Simulation summary

| Compound | Case | Functional | Remark | Result |
|---|---|---|---|---|
| non-crystalline Ga-Zn oxide of metal composition Ga:Zn = 5:1 | O atom (neighbours Ga at 1.84 Å (which has 4 O), Ga at 1.86 Å (3 O), Zn at 2.00 Å (4 O); 2.42 Å from the defect) at an O vacancy holding one H (charge 0; as H on metal; the missing O was bonded to 2 Ga and 1 Zn; nearest metals Ga at 1.8 Å, Zn at 2.0 Å, Ga at 2.2 Å, Ga at 2.6 Å and Ga at 2.8 Å) | HSE06 on r²SCAN geometries | a learned potential made the glass; it may ionize in a larger cell; this form is never the stable one in HSE06 | net s spin on the atom (in its PAW sphere) 0.005 electrons; net p spin on the atom (in its PAW sphere) 0.044 electrons |
| Si(100)-(2×1), with one Cl on each dimer atom | etch step (*O)2(*SiCl)SiCl → the surface without it + SiCl2(g) (SiCl2 leaving, with its neighbour's Cl; O inserted in two of its back bonds), 1.18 nm² cell | r²SCAN+rVV10 | this method missed its lab check on desorption; for the first to leave a perfect terrace; other bonds change too | reaction energy (to the separated products) 3.62 eV |
| β-Si3N4(0001) with 6.0 OH and 6.0 NH per nm² | etch step (*N)2(*NH)Si(OH) + HF(g) + H2O(g) → (*N)(*NH)SiF(OH) + *NH + H2O(g) (HF breaking the Si-N back bond (to *N), with H2O as the proton's relay), 1.50 nm² cell | rev-vdW-DF2//r²SCAN+rVV10 | not checked against measurements; the surface is metastable, as it has a lower form | co-adsorption energy of both molecules before reaction (negative if bound) -1.18 eV; reaction energy (from the separated reactants to the separated products) 0.07 eV; reaction energy (from the separated reactants to the separated products, at the best site found) -0.20 eV; reaction energy (from the separated reactants to the adsorbed products, before desorption) -0.42 eV |
| HfF4(100) | top Hf atom (originally bonded to 6 F) carrying 4 OH (the surface has 4 F fewer), 1.52 nm² cell | r²SCAN+rVV10 | - | Bader charge of the Hf atom 2.80 e; total Bader charge of the ligands -2.56 e; outward displacement of the Hf atom 0.08 Å; length of the Hf atom's shortest bond to the surface 2.10 Å; number of the Hf atom's remaining bonds to the surface 2 |
| the reaction CH3CH2I* → CH3CHI* + H* on Ru(0001) precovered with 1.9 chd per nm² | 1.59 nm² cell, chd: 1,3-cyclohexadiene | optB88-vdW//rev-vdW-DF2 | the same calculation in rev-vdW-DF2 missed its lab check on clean surfaces' barriers; only an estimate, as no saddle converged; the clean surface's cell may differ in width; the clean surface's value is doubtful; further bonds break past the saddle; the top lies below the separated reactants or products | energy of the transition state less that on the clean surface, both relative to the gas 0.53 eV |
| near-interface Si dangling bond with one Ge and two Si back-bonds under HfO2/SiO2 on Si-strained Si0.75Ge0.25(001) | 0.4 Å into the Si0.75Ge0.25 from interface 1, the upper (001) face of Si0.75Ge0.25 against SiO2, total charge 0, reaction: Si• + HCl → Si-Cl + H | r²SCAN+rVV10 + transition-state theory with a kT/h prefactor | one path at one site in one model; the released atom ends up bonded, not free; an end point may not be fully relaxed; not checked against measurements | log10 of the zero-point-corrected forward rate per second (at 125 °C) -1.7; log10 of the zero-point-corrected forward rate per second (at 400 °C) 4.5 |
| non-crystalline In-Ga oxide of metal composition In:Ga = 3:1 | In atom (neighbours O at 2.09, 2.10, 2.12 and 2.14 Å; nearest metal Ga at 3.00 Å; 2.56 Å from the defect) at an O vacancy with one H 3.9 Å away (charge 0; as H on metal; the missing O was bonded to 1 In and 2 Ga; the metals nearest to the vacant site are Ga at 1.4 Å, In at 2.2 Å, In at 2.5 Å, In at 2.6 Å and In at 3.6 Å) | HSE06 on r²SCAN geometries | a learned potential made the glass; this form is never the stable one in HSE06 | net s spin on the atom (in its PAW sphere) 0.010 electrons; net p spin on the atom (in its PAW sphere) 0.013 electrons; net d spin on the atom (in its PAW sphere) 0.007 electrons |
| clean (110) facet of RuAl | ordered monolayer of the thiol C11H22S (R-SH → RS* + ½ H2, R = undec-10-enyl), packing density 3.19 molecules/nm², 2 per supercell | rev-vdW-DF2 | this kind of calculation missed its lab check; r2SCAN+rVV10's magnetism here may be an artefact; such changes were mostly too negative | change in work function on coating -0.93 eV |